First-principles data

Formula	Space group	Case	Theory	Remark	Result
NaBeAs	P63/mmc	(11-20) surface, 3.8 Å film	r2SCAN meta-GGA	-	mean NN distance 2.318 angstrom; slab thickness between the outermost nuclei 2.584 angstrom; shortest nearest-neighbor distance 2.069 angstrom
InN	-	(11-20) slab, around 7 angstroms thick, outermost indium swapped out for aluminum	DFT (PBE)	-	mean NN distance 1.910 angstrom; vertical height h between the lowest and highest atoms 4.632 angstrom; minimum distance d_min from a substitution site to any atom in the rest of the slab 1.817 angstrom
Lu4S5O	C2	(100) surface, 14.7 Å film	r2SCAN meta-GGA	-	mean NN distance 2.405 angstrom; slab thickness between the outermost nuclei 13.08 angstrom; shortest nearest-neighbor distance 2.130 angstrom
ScAlO3	R-3	(11-20) surface, 10.2-Å-thick slab	DFT (PBE)	-	mean NN distance 1.907 angstrom; slab thickness between the outermost nuclei 9.382 angstrom; shortest nearest-neighbor distance 1.802 angstrom
GaAlO3	R-3	(0001) surface, 4.5-Å-thick slab	DFT (PBE)	-	mean NN distance 1.825 angstrom; slab thickness between the outermost nuclei 2.797 angstrom; shortest nearest-neighbor distance 1.803 angstrom
CaF2-type CoSi2	-	(111) surface, 15.3-Å-thick slab	DFT (PBEsol)	-	mean NN distance 2.294 angstrom; slab thickness between the outermost nuclei 13.64 angstrom; shortest nearest-neighbor distance 2.273 angstrom
PdSeS	P212121	(010) surface, 8.7 Å film	DFT (PBEsol)	-	mean NN distance 2.266 angstrom; slab thickness between the outermost nuclei 7.500 angstrom; shortest nearest-neighbor distance 2.209 angstrom
wurtzite InP	-	(10-10) surface, 7.2-Å-thick slab	DFT (PBEsol)	-	mean NN distance 2.493 angstrom; slab thickness between the outermost nuclei 5.369 angstrom; shortest nearest-neighbor distance 2.455 angstrom
Mo2As2O	R-3m	(0001) surface, 18.9 Å film	DFT (PBEsol)	-	mean NN distance 2.102 angstrom; slab thickness between the outermost nuclei 17.40 angstrom; shortest nearest-neighbor distance 1.744 angstrom
rhombohedral MoS2	-	2D form, thickness of 4 layers	PBE+D3(BJ)	-	mean NN distance 2.400 angstrom; vertical height h between the lowest and highest atoms 21.16 angstrom; average interlayer spacing 6.010 angstrom
ordered InSe0.5S0.5	R3m	2D form, thickness of 4 layers	PBE+D3(BJ)	-	mean NN distance 2.598 angstrom; vertical height h between the lowest and highest atoms 29.81 angstrom; average interlayer spacing 8.180 angstrom
ordered Hf0.5Ti0.5N	Pmmn	(010) surface, 6.6-Å-thick slab	r2SCAN meta-GGA	-	mean NN distance 2.124 angstrom; slab thickness between the outermost nuclei 4.523 angstrom; shortest nearest-neighbor distance 2.009 angstrom
In2GaSb3	I-4m2	(100) surface, 9.0-Å-thick slab	DFT (PBEsol)	-	mean NN distance 2.736 angstrom; slab thickness between the outermost nuclei 7.452 angstrom; shortest nearest-neighbor distance 2.639 angstrom
AgCuSn	I4/mmm	(001) surface, 18.9-Å-thick slab	r2SCAN meta-GGA	-	mean NN distance 2.712 angstrom; slab thickness between the outermost nuclei 16.36 angstrom; shortest nearest-neighbor distance 2.674 angstrom
MnCo	P-6m2	(11-20) surface, 6.1-Å-thick slab	DFT (PBEsol)	doubtful	mean NN distance 2.324 angstrom; slab thickness between the outermost nuclei 4.665 angstrom; shortest nearest-neighbor distance 2.291 angstrom
MgScGaO4	R3m	(11-20) surface, 4.9-Å-thick slab	DFT (PBEsol)	-	mean NN distance 1.930 angstrom; slab thickness between the outermost nuclei 3.522 angstrom; shortest nearest-neighbor distance 1.856 angstrom